β-silicon carbide, Sc substitutional on C, charge state +3, off-site Sc (interstitial–vacancy-like), free-carrier scattering neglected, defect concentration 1×10²⁰ cm⁻³ by r2SCAN + T-matrix and Boltzmann transport (remark: this method missed its lab check on dopants that give free carriers; the defect's scattering is probably a little low; rough, as an atom is too loosely held to be harmonic) => relative reduction in κph (300 K) 75 %, increase in thermal resistivity at 300 K 5.8 m K/kW
gaseous ReCl4 by ωB97M-V//ωB97X-D3(BJ) => spin multiplicity of the ground state 4
CsCl-type CaTl [Pm-3m], r2SCAN structure by PBEsol + Boltzmann transport with a constant mean free path (remark: the same calculation in r2SCAN missed its lab check) => ordinary low-field Hall coefficient RH at 295 K (negative for electrons) 0.018 ×10⁻¹⁰ m³/C
2H-molybdenum disulfide [P6_3/mmc], Bi substitutional on Mo by DD-RSH-CAM (remark: spin-orbit coupling matters here, and is left out; a charge may not be stable; this method missed its lab check) => (-1/-2) charge transition level above the VBM 1.21 eV, (-1/-2) charge transition level below the CBM 0.25 eV
XeF2 on an initially clean (10-10) surface of AlN, coverage 1.08 per nm², reacted: split into Xe (on Al) and 2 × F (on Al), 2 Xe-F bonds opened by r2SCAN+rVV10 => d_min(Xe_ads-Al_surf) 2.96 Å, d_min(F_ads-Al_surf) 1.67 Å
OH-terminated α-cristobalite SiO2(101) (single silanols, 4.9 nm⁻²), ordered monolayer of the silanetriol C7H10O3Si (O-H* + R-Si(OH)3 → O-Si(OH)2R* + H2O, R = benzyl), surface density 4.9 molecules per nm², 2 in each cell by optB88-vdW on rev-vdW-DF2 geometries (remark: not checked against measurements; the silanes aren't cross-linked) => monolayer formation energy per molecule from the uncoated substrate and the vapor (negative values favorable) -1.18 eV
dissociative electron capture by Au(C2H4) in the gas phase to form Au⁻ and C2H4 by ωB97M-V//ωB97X-D3(BJ) (remark: not checked against measurements; unsure, as CCSD(T) disagrees) => thermochemical threshold at 0 K -1.42 eV
Si2CN4 [Aea2], interstitial As by HSE06 => nearest-neighbour distance dNN of As (neighbour: C), charge -3 1.99 Å
vacuum-separated Hf0.5Zr0.5O2 (010) slab containing 6 cation planes and constructed from the non-centrosymmetric orthorhombic structure (space group Pca2_1), 1:1 replacement of O with NH on both faces, 2 per face per 27 Å² cell, Hf and Zr occupying alternate planes, polar along c by r2SCAN+rVV10 (remark: not checked against measurements) => effective coordination number (ECoN) of cation layer 1, counted from the surface (average of the two surfaces) 5.6, effective coordination number (ECoN) of cation layer 2, counted from the surface (average of the two surfaces) 6.7, effective coordination number (ECoN) of cation layer 3, counted from the surface (average of the two surfaces) 6.8
CH2NH2* → CHNH2* + H* on the Si-terminated Mo3Si(110) surface by r2SCAN+rVV10//rev-vdW-DF2 (remark: the same calculation in rev-vdW-DF2 missed its lab check) => ETS − EIS, with the adsorbed reactant as initial state 1.00 eV
a-InGaZnO4 at a low density of 4.75 g/cm³, Zn atom (bonded to 4 O at 1.93 to 2.07 Å), quenched structure 3, no defects by HSE06 on r2SCAN geometries (remark: such values missed their lab check; a learned potential made the glass) => zinc-67 quadrupolar coupling C_Q 18.4 MHz
bare ruthenium(0001), (benzene)(1,3-cyclohexadiene)ruthenium adsorbed on a full inhibitor layer of butanethiol (bound by BuSH → C4H9S* + ½ H2; 5.7 per nm²), less one molecule per cell,, supercell area 1.57 nm², p_gas = 10 Pa by transition-state theory on optB88-vdW//r2SCAN+rVV10 (remark: not checked against measurements; with estimated vibrations) => log10 of the equilibrium fractional coverage of the molecular (non-dissociated) precursor state at 250 °C, ignoring its reactions -6.7